Compound; Symmetry; System; Method; Remark; Result
tetragonal BaTiO3; P4mm; interstitial As; r²SCAN; "the perfect host is probably unstable at 0 K; a lower state may be missing; the spin is unsure"; "number of unpaired electrons in the +5 charge state 0.0; number of unpaired electrons in the +4 charge state 1; number of unpaired electrons in the +3 charge state 0.0; number of unpaired electrons in the -1 charge state 0.0; on-site magnetic moment of As in the +4 charge state, integrated over the PAW sphere 0.27 μB"
ferroelectric o-phase (Pca21) Hf0.5Zr0.5O2 (001) layer between two grounded Ti-terminated TiN (111) contacts; -; 8 cation planes thick, ordered alloy, rock-salt TiN strained to fit the film, abrupt single-domain model, polarization counted from cubic fluorite, with 1/6 O added for each outermost cation at its top interface, at the top electrode; spin-polarized r2SCAN+rVV10 on geometries relaxed without spin; "the same calculation in r2SCAN+rVV10 missed its lab check; sensitive to spin; includes any change in the interface's bonding"; electron barrier change ΔΦ_n upon polarization switching (away from the electrode minus toward it) -0.11 eV
gaseous AlCl3(PMe3); -; name: trichloro(trimethylphosphine)aluminium; ωB97M-V//ωB97X-D3(BJ); not checked against measurements; "ionization energy without geometry relaxation 10.04 eV; adiabatic ionisation energy 9.11 eV"
substitutional N on the O site near the amorphous Al2O3/bixbyite In2O3(001) interface; -; in bixbyite In2O3, 7.2 Å from interface 1; r²SCAN; "one site in one model; a metastable level in HSE06; the same calculation in HSE06 missed its lab check"; "(+2/+1) charge-transition level measured from the valence-band top of bixbyite In2O3 0.93 eV; (+1/0) charge-transition level measured from the valence-band top of bixbyite In2O3 0.52 eV"
clean TiN (100) facet; -; "reaction MoF6 → MoF5* + F* at a full inhibitor layer of bis(dimethylamino)dimethylsilane (bound by SiMe2(NMe2)2 → SiC4H12N* + C2H6N*; 1.1 per nm²), less one molecule per cell,, 1.78 nm² supercell"; rev-vdW-DF2//r2SCAN+rVV10; "not checked against measurements; a higher saddle may lie on the way"; "E_TS relative to the separated reactants -3.95 eV; surface reaction barrier starting from the adsorbed state 0.55 eV; transition-state destabilization by the inhibitor (positive if raised), inhibited minus uninhibited surface at their respective best sites -0.33 eV"
h-BN-like bulk Al0.67Sc0.33N (layers kept flat) with 6.25% of the cations replaced by Ca and 2.08% of the N atoms removed for charge compensation; -; σ = 0, single SQS configuration, Al29Sc16Ca3N47; r2SCAN+rVV10; -; "Al effective coordination number 4.4; mean Al bond length 1.974 angstrom; Sc effective coordination number 4.7; mean Sc bond length 2.116 angstrom; Ca effective coordination number 4.4; mean Ca bond length 2.275 angstrom"
alpha-quartz silicon dioxide; -; point defect Ag_Si, charge -2, spin 1/2, about C2 symmetry, nucleus: O with 2 Si at 1.62 to 1.65 Å, 4.43 Å from the atom with the most spin, mean of 2 alike; r2SCAN on HSE06 geometries; in a test radical the isotropic part was over 25% off the all-electron value; "¹⁷O isotropic hyperfine coupling constant -2.44 MHz; b(¹⁷O) in A∥ = a + 2b -2.07 MHz"
Al7InN8; Cm; point defect Co_In, ordered alloy; HSE06; this method missed its lab check; "most positive thermodynamically stable charge state 1 e; lower limit of the stable charge states -1 e"
gas-phase dissociative ionization e⁻ + Si(OH)2(OMe)2 → Si(OH)2(OMe)⁺ + OCH3 + 2 e⁻; -; -; PBE0-D3(BJ)//ωB97X-D3(BJ); not checked against measurements; reaction threshold energy from thermochemistry at 0 K 11.57 eV
post-reactive complex in the gas-phase reaction of InF3 with HCl to give InClF2 and HF; -; spin singlet; ωB97X-D3(BJ); -; "In–F separation for the bond that undergoes scission in the reaction 2.30 angstrom; MBO(In–F) for the bond broken during the reaction 0.28; H–Cl separation for the bond that undergoes scission in the reaction 3.92 angstrom; MBO(H–Cl) for the bond broken during the reaction 0.00; r(In–Cl) for the bond made in the reaction 2.27 angstrom; Mayer bond order (MBO) of the In–Cl bond created during the reaction 1.09"
monoclinic β-Ga2O3 (C2/m) with 4.17% of the Ga atoms replaced by Nb (1.6×10²¹ cm⁻³); -; dopants: neutral and periodic, site neighbors: 6 O, lattice: undoped r2SCAN, site symmetry: m, SOC: off; HSE06 on r2SCAN geometries; "not checked against measurements; dopant states pin the Fermi level, so the carrier count is an estimate"; "mean energy of the second-lowest majority-spin Nb d level in the conduction band (above the valence band edge) 6.56 eV; bottom of the second-lowest majority-spin Nb d level in the conduction band (above the valence band edge) 6.45 eV; top of the second-lowest majority-spin Nb d level in the conduction band (above the valence band edge) 6.72 eV; filling of the second-lowest majority-spin Nb d level in the conduction band 0.0 %; share on Nb of the second-lowest majority-spin Nb d level in the conduction band 62 %"
amorphous oxide with a metal composition of In:Ga:Zn = 4:2:3; -; "O atom (bonded to 3 In and 1 Zn; 3.66 Å from the defect) at interstitial H (charge -1; as H on metal; nearest metals In at 1.8 Å, In at 2.2 Å, Zn at 2.4 Å, In at 2.5 Å and In at 3.1 Å)"; LAK on r2SCAN geometries; "such values missed their lab check; a learned potential made the glass; usually not the lowest form at this charge"; ¹⁷O quadrupole coupling C_Q (eQV_zz/h) -2.64 MHz
the reaction TiI4* + AlI3* → AlI4* + TiI3* on Al-terminated Al3Ti(110); -; -; harmonic transition-state theory on optB88-vdW//rev-vdW-DF2; "the same calculation in rev-vdW-DF2 missed its lab check on barriers; a pose with a barely broken bond is lower; the program warned about an electronic state; close to its periodic image, so may depend on the cell's size; only an estimate, as no saddle converged; further bonds break past the saddle"; log10 of the backward rate constant in site⁻¹ s⁻¹ at 300 °C and unit coverages 8.1
layered hexagonal (held flat) Zn0.67Mg0.33O with uncompensated vacancies on 2.08% of the O sites; -; σ = 0, single SQS configuration, Zn32Mg16O47; PBEsol; not checked against measurements; energy referenced to the wurtzite polymorph 57.3 meV per formula unit
amorphous In-Ga-O with In:Ga = 2:1; -; "In atom (neighbours O at 2.06, 2.09, 2.17, 2.17 and 2.46 Å; nearest metal Ga at 3.11 Å; 3.68 Å from the defect) at an O vacancy holding one H (charge 0; as H on metal; the missing O was bonded to 2 In and 1 Ga; nearest metals In at 1.9 Å, In at 2.0 Å, Ga at 2.7 Å, In at 3.4 Å and In at 3.6 Å)"; LAK on r2SCAN geometries; "a learned potential made the glass; it may ionize in a larger cell; this form is never the stable one in HSE06"; "atomic s spin population ρ_s in the PAW sphere 0.005 electrons; p-orbital spin population in the atom's PAW sphere 0.014 electrons; on-site d spin population (PAW sphere) 0.009 electrons"
wurtzite Al0.67Sc0.33N doped with Mg on 12.5% of cation sites and charge-compensated by vacancies on 4.17% of the N sites; -; zero stress, one Al26Sc16Mg6N46 SQS supercell, best unconstrained minimum-energy path found for switching 48 f.u.; HSE06 on r2SCAN+rVV10 geometries; "not checked against measurements; its saddle is one of uniform reversal"; switching barrier E_b 15.0 meV per formula unit
otherwise H-covered Si(110); -; band of the Si-H stretch of SiH bonded to three Si (one mode per cell) at the reacting site after the step NH3(g) → NH2* + H* (at two bonded surface atoms (bare Si and bare Si)), 1.3 nm² cell; r2SCAN+rVV10; the product may have lower forms; "average bond length for the stretching mode 1.495 angstrom; Cartesian interatomic force constant along the bond 15.8 eV/Å²"
amorphous Si3N4 with 4.3 NH2 and 4.3 NH per nm²; -; "WF6 adsorbed on a full inhibitor layer of acetic acid (bound by AcOH + NH2* → C2H3O2* + NH3; 4.3 per nm²), less one molecule per cell,, 1.16 nm² cell, gas at 10 Pa"; transition-state theory on HSE06-D3(BJ)//r2SCAN+rVV10; "not checked against measurements; one patch of a glass that a learned potential made; the slab has a lower form; with estimated vibrations"; log10 of the fractional coverage of physisorbed or chemisorbed intact molecules in equilibrium with the gas at 400 °C, not counting reactions -8.3
3-layer stack of WSi2N4 in AbBcBbA BaAcAaB AbBcBbA stacking; -; stacking order: bottom → top, anions: uppercase; HSE06 on r2SCAN+rVV10 geometries; not checked against measurements; "V_2 − V_1 (mean electrostatic potential at each layer's atoms, layers numbered from the bottom) 5.9 mV; V_3 − V_2 (mean electrostatic potential at each layer's atoms, layers numbered from the bottom) -5.9 mV"
Ga2O3 in the amorphous state; -; "Ga atom (bonded to 5 O; 3.69 Å from the defect) at interstitial H (charge +1; as a hydroxyl; nearest metals Ga at 2.3 Å, Ga at 2.3 Å, Ga at 2.8 Å, Ga at 2.8 Å and Ga at 3.2 Å)"; LAK on r2SCAN geometries; "such values missed their lab check; a learned potential made the glass"; C_Q(⁷¹Ga) 17.2 MHz
gallium(III) arsenide (GaAs); -; H_i–C_As pair, charge 0, atom: As with 4 Ga at 2.40 to 2.48 Å, 3.5 Å from the defect; PBEsol ΔSCF on r2SCAN geometries; "such values missed their lab check; one k-point can split like atoms by about 0.3 eV"; As 3d binding energy shift with respect to the pristine bulk 0.17 eV
low-density amorphous structure of InGaZnO4 at 4.75 grams per cubic centimetre; -; "Zn atom (bonded to 4 O; to 3 O without the defect; 2.86 Å from the defect) at interstitial H (charge +1; as a hydroxyl; nearest metals In at 2.7 Å, In at 2.8 Å, Zn at 2.9 Å, In at 3.2 Å and In at 3.6 Å)"; LAK on r2SCAN geometries; "such values missed their lab check; a learned potential made the glass; includes a lasting rearrangement of the glass"; ⁶⁷Zn quadrupolar coupling constant C_Q 40.4 MHz
amorphous In-Ga-O with In:Ga = 1:1; -; "O atom (bonded to 1 In and 2 Ga; 3.23 Å from the defect) at an O vacancy (charge 0; the missing O was bonded to 2 In and 1 Ga; nearest metals In at 1.8 Å, In at 2.3 Å, Ga at 3.0 Å, Ga at 3.1 Å and Ga at 3.3 Å)"; LAK on r2SCAN geometries; "such values missed their lab check; a learned potential made the glass; the sign means little, as η is near 1"; ¹⁷O quadrupole coupling C_Q (eQV_zz/h) 4.28 MHz
freestanding GaN thin film with (10-10) orientation and 4 cation layers derived from the wurtzite structure (P63mc); -; adsorbate-free; r2SCAN+rVV10; not checked against measurements; "⟨d_M–N⟩ for surface μ_3-N 1.86 angstrom; average net atomic charge (Bader) of surface nitrogen with 3 cation neighbors -1.54 e; ⟨d_M–N⟩ for surface μ_4-N 1.94 angstrom; average net atomic charge (Bader) of surface nitrogen with 4 cation neighbors -1.59 e"
missing oxygen atom in amorphous Ga-Zn oxide with an Ga-to-Zn atomic ratio of 1:2; -; site average; HISS; "a learned potential made the glass; not checked against measurements; in r2SCAN it would probably ionise first at most sites; a larger cell would probably lower r2SCAN's barrier at some sites"; lowest one-hop vacancy diffusion barrier, q = 0 1.83 eV
Si dangling bond (three O back bonds) near the interface of SiO2 with the polar faces of 4H-SiC; -; 4.6 Å into the amorphous SiO2 from interface 1, the Si face, (0001), of 4H-SiC against SiO2, total charge 0, reaction: Si-H + HCl → Si-Cl + H2; r²SCAN; "one path at one site in one model; the products have a lower arrangement; not checked against measurements"; product-state energy referenced to the isolated neutral passivated defect and gaseous HCl -0.53 eV
bixbyite indium sesquioxide; -; point defect P_O, spin-polarized, total moment 1 μB at charge state +4 and 0 μB at charge state +3; HSE06; "it has rearranged away from the named sites; one charge is never the lowest (negative U)"; "ΔQ (+4/+3) 8.21 amu^½ Å; maximum atomic displacement between charge states +4 and +3 0.69 angstrom"
isolated Al⁰–Ta⁰ atom pair; -; lowest potential curve found, separated-atom asymptote set to zero; scalar-relativistic ωB97M-V; "not checked against measurements; lacks spin-orbit coupling, which matters here"; "energy relative to the separated atoms at R = 1.5 Å 13.91 eV; energy relative to the separated atoms at R = 1.6 Å 9.153 eV; energy relative to the separated atoms at R = 1.8 Å 3.410 eV; energy relative to the separated atoms at R = 2 Å 0.770 eV; energy relative to the separated atoms at R = 2.2 Å -0.812 eV; energy relative to the separated atoms at R = 2.4 Å -1.589 eV"
tungsten disilicide (WSi2); -; [001]-oriented step edge on the (110) face, C11b structure, unreconstructed, one layer high, from the vicinal (310) surface with terraces 4.5 Å wide, mean over the Si atoms with 6 neighbours within 3.13 Å; PBEsol; -; "displacement u_⊥ from the bulk lattice site (normal to the vicinal plane, positive outwards) -0.02 angstrom; mean signed deviation of bond lengths from their bulk values -0.3 %"
amorphous oxide with a metal composition of In:Ga:Zn = 2:1:1; -; "O atom (bonded to 4 In; 3.02 Å from the defect) at an O vacancy holding one H (charge +1; as H on metal; the missing O was bonded to 1 In, 1 Ga and 1 Zn; nearest metals Zn at 1.7 Å, In at 2.1 Å, Ga at 2.5 Å, Ga at 3.0 Å and Zn at 3.6 Å)"; r²SCAN; "not checked against measurements; a learned potential made the glass; includes a lasting rearrangement of the glass; without the cell's charged background, about 0.2 eV higher per unit of positive charge; with the core hole its sign may differ"; "initial-state O 1s core-level binding energy shift relative to the O average in the defect-free film 0.31 eV; initial-state O 1s core-level binding energy shift relative to the same atom in the defect-free structure 0.29 eV"
the gas-phase ion-pair formation e⁻ + Ge(iPr)Cl3 → GeCl3⁻ + iPr⁺ + e⁻; -; -; r2SCAN-D4//ωB97X-D3(BJ); not checked against measurements; reaction threshold energy from thermochemistry at 0 K 6.53 eV
Ge (Fd-3m) with Tl on 1.56% of the Ge sites (6.8×10²⁰ cm⁻³); -; periodic array of neutral dopants, at the undoped r2SCAN lattice, no spin-orbit coupling, conduction band edge taken at L; HSE06 on r2SCAN geometries; this method missed its lab check; "absorption-edge blueshift 0.453 eV; optical m* for p-type carriers 0.290 m0; ω_p (unscreened) 1.80 eV"